DFT (PBEsol) run on Ag4LiH5 (space group I4/m, No. 87) finished: lowest optical phonon at the zone centre (negative if imaginary) = 34.54 cm⁻¹
MACE-MPA-0 (machine-learned potential) run on V2CdTe4 (space group C2/m, No. 12) finished: lowest optical phonon at the zone centre (negative if imaginary) = 43.44 cm⁻¹
DFT (PBEsol) run on Al3In3As2Sb4 (space group P3m1, No. 156) finished: lowest optical phonon at the zone centre (negative if imaginary) = 25.35 cm⁻¹
DFT (PBEsol) run on SnPb2Mg2S5 (space group R3m, No. 160), under uniaxial strain of -1.2% in the [0001] direction finished: lowest optical phonon at the zone centre (negative if imaginary) = 38.56 cm⁻¹
r2SCAN meta-GGA run on B19 MoIr (space group Pmma) finished: lowest optical phonon at the zone centre (negative if imaginary) = 94.46 cm⁻¹
PET-OMat-S (machine-learned potential) run on NbTi2N3 (space group Immm, No. 71) finished: lowest optical phonon at the zone centre (negative if imaginary) = 91.95 cm⁻¹
DFT (PBEsol) run on HfVCN (space group I41md, No. 109) finished: lowest optical phonon at the zone centre (negative if imaginary) = 155.8 cm⁻¹
r²SCAN+D3(BJ) run on NbTa3Se8 (space group R-3m, No. 166) finished: lowest optical phonon at the zone centre (negative if imaginary) = 82.80 cm⁻¹
DFT (PBEsol) run on SrAg2GeP (space group I4mm) finished: lowest optical phonon at the zone centre (negative if imaginary) = 65.66 cm⁻¹, resistivity from phonons at 300 K (in the basal plane) = 14.44 μΩ cm, resistivity from phonons at 300 K (along c) = 15.39 μΩ cm, electron-phonon coupling constant λ = 0.233, electrons' mean free path at 300 K = 15.02 nm
PET-OMAD-S (machine-learned potential) run on LaRhSn3 (space group I4mm) finished: lowest optical phonon at the zone centre (negative if imaginary) = 60.31 cm⁻¹
MACE-MPA-0 (machine-learned potential) run on PtAuRuTi (space group Pmmm, No. 47) finished: lowest optical phonon at the zone centre (negative if imaginary) = 95.43 cm⁻¹
r2SCAN meta-GGA run on NiPtFe (space group I4mm, No. 107) finished: lowest optical phonon at the zone centre (negative if imaginary) = 127.3 cm⁻¹
r²SCAN+D3(BJ) run on GeInSbSe (space group P3m1, No. 156) finished: lowest optical phonon at the zone centre (negative if imaginary) = 42.47 cm⁻¹
r2SCAN meta-GGA run on Zn2Cd3Te5 (space group R3m, No. 160) finished: lowest optical phonon at the zone centre (negative if imaginary) = 22.50 cm⁻¹, mean lattice thermal conductivity at 300 K = 4.072 W/(m K), lattice thermal conductivity across the c axis at 300 K = 4.424 W/(m K), mean lattice thermal conductivity at 300 K with a single isotope of each element = 4.144 W/(m K)
DFT (PBEsol) run on Ga3AgSr2 (space group Pmm2, No. 25) finished: lowest optical phonon at the zone centre (negative if imaginary) = 78.25 cm⁻¹
HSE06 hybrid DFT run on Ga3La2Sc (space group P4/mmm, No. 123) finished: lowest optical phonon at the zone centre (negative if imaginary) = 71.42 cm⁻¹